B2GP-PLYP-D3(BJ)//ωB97X-D3(BJ) gives the gas-phase dissociation As(NEtMe)2(OH) → As(NEtMe)2 + OH (remark: not checked against measurements) a BDE at 0 K of 3.63 eV.

DD-PBE0 on HSE06 geometries predicts that a defect pair of a H interstitial defect and Ag at the Zn position (H<sub>i</sub>–Ag<sub>Zn</sub>) in wurtzite zinc oxide (q = +1, S = 1/2, approximate Cs symmetry) (remark: sensitive to the k-mesh) has a sum of Ag atomic spin populations of 0.39 electrons, a sum of H atomic spin populations of -0.01 electrons, a sum of O atomic spin populations of 0.60 electrons and a sum of Zn atomic spin populations of 0.02 electrons.

HSE06 on r2SCAN+rVV10 geometries predicts that P3̅m1 HfS<sub>2</sub> with N at 6.2×10²⁰ cm⁻³ on 2.08% of S sites (periodically doped bulk layered solid, neutral dopants, cell held at the pristine r2SCAN+rVV10 size and shape, no spin-orbit interaction) (remark: not checked against measurements) has an rms hole–impurity matrix element times supercell volume at momentum transfer 0.58 Å⁻¹, 0.04 eV from the band edge of 36 eV Å³.

r²SCAN predicts that a Si vacancy near the interface of Si2N2O on Si(001) (3.5 Å into the Si from interface 2, at a site bonded to 4 Si) (remark: one site in one model; one charge is only metastable; includes a wider rearrangement of the stack; its rebonding leaves an atom further out short of a bond; the same calculation in HSE06 missed its lab check) has a Fermi energy relative to the Si VBM at which charge states +2 and +1 are equally stable of -0.60 eV.

PBEsol on HSE06 geometries predicts that a defect pair of Y at the Al position and Ge at the Al position (Y<sub>Al</sub>–Ge<sub>Al</sub>) in wurtzite aluminum nitride (P6<sub>3</sub>mc, no. 186) (charge 0, spin 1/2, about C1 symmetry, nucleus: Al with 4 N at 1.87 to 1.90 Å, 3.17 Å from the atom with the most spin) (remark: this charge is never the stable one; the isotropic part lacks core polarization) has an a<sub>iso</sub>(²⁷Al) of 25.6 MHz and a b(²⁷Al) = (A<sub>∥</sub> − A<sub>iso</sub>)/2 of 1.54 MHz.

r2SCAN+rVV10 with HSE06 band edges predicts that an O interstitial defect (O<sub>i</sub>) in zinc-blende cadmium telluride (using elemental reference phases for the atomic chemical potentials) (remark: a lower state may be missing; not checked against measurements) has a defect formation energy with E<sub>F</sub> halfway between the VBM and CBM of -0.09 eV and a favored charge state for the Fermi level at the gap center of 0.00 e.

RPBE//r2SCAN+rVV10 predicts that the removal of one surface atom as GeCl2(g) on germanium (111), monolayer hydrogen-terminated (one H per top Ge atom), after 4.8 H per nm² are replaced by chlorine (1.25 nm^2 surface supercell) (remark: not checked against measurements; an upper bound) has an energy cost of removal at the easiest site found, with any ligands abstracted from the surface of 2.02 eV.

RPBE//rev-vdW-DF2 gives CH<sub>3</sub> on tetragonal MoSi<sub>2</sub>(112), Si-terminated, precovered with N(CH<sub>3</sub>)<sub>2</sub> (4.0 nm⁻²) (cell cross-section 1.24 nm^2) (remark: the same calculation in rev-vdW-DF2 missed its lab check on clean surfaces) an adsorption energy E<sub>ads</sub> (negative = bound) of -1.77 eV and a change in adsorption energy relative to the clean surface (positive = weaker binding) of 0.71 eV.

r²SCAN gives a freestanding 0.68 nm thick membrane with (112) surface orientation, made of NbAs (niobium arsenide) (I4<sub>1</sub>md, no. 109) (6-atomic-layer slab with inequivalent surfaces, ordered F overlayer adsorbed on the Nb-terminated top at a coverage of 3.2 atoms nm⁻², current in the [1-10] direction at 300 K) (remark: not checked against measurements; magnetic here, unlike the bulk, perhaps spuriously; functionals differ widely on its moments; very sensitive to the Fermi level; for the clean film: gapped, so only thermal carriers conduct and the value is very unsure) a ballistic conductance relative to the clean film along the same crystal direction of 3.34.

r2SCAN + T-matrix and Boltzmann transport gives Ta on Ga's site in zinc-blende GaSb (F-43m) (neutral, 2 unpaired electrons, 1e20 defects/cm³) (remark: this method missed its lab check; leaves out scattering by the defect's spin or reorientation) an average inverse phonon lifetime due to defects at 0.5 THz of 0.15 ns⁻¹, an average inverse phonon lifetime due to defects at 1 THz of 4.0 ns⁻¹, an average inverse phonon lifetime due to defects at 1.5 THz of 66 ns⁻¹, an average inverse phonon lifetime due to defects at 2 THz of 40 ns⁻¹ and an average inverse phonon lifetime due to defects at 3 THz of 5.7 ns⁻¹.

rev-vdW-DF2 gives the dissociation of adsorbed NH<sub>3</sub> into adsorbed NH<sub>2</sub> and H on Cl-precovered Rh(211) (5.6 Cl atoms per nm²) (cell cross-section 1.07 nm^2) (remark: not checked against measurements) a ΔE of reaction with adsorbates at infinite separation of 0.63 eV.

HSE06 ΔSCF gives a Si atom (bonded to 1 O at 1.62 Å, 1 F at 1.78 Å, 1 Si at 2.35 Å and 1 Ge at 2.44 Å; bonded to the added F; 0.3 Å into the Si0.75Ge0.25 from the Si0.75Ge0.25/SiO2 interface at the channel's upper face) at an O vacancy with added F (charge +1; at the Si0.75Ge0.25/SiO2 interface at the channel's upper face) in a stack of HfO<sub>2</sub>/SiO<sub>2</sub>/Si<sub>0.75</sub>Ge<sub>0.25</sub>(001) (channel strained to Si) (remark: atoms' shifts narrowly missed their lab check; one small model of the interface; the alloy is an ordered stand-in; the frozen core made Si's shifts 12% too large in test molecules) a Si 2p chemical shift relative to the same atom in the absence of the defect of 1.10 eV.